Crystal	Symmetry	Theory	Result
lithium radium fluoride (LiRaF3)	Pm-3m	DFT-r2SCAN	ε(0) 13.0
lithium copper phosphide (Li3Cu2P2)	R-3m	DFT-r2SCAN	r2SCAN square-wire resistivity ρ (w = 8 nm, T = 300 K) 17.8 μΩ·cm; density × phonon-limited electrical resistivity at 300 K 37.7 μΩ cm g/cm³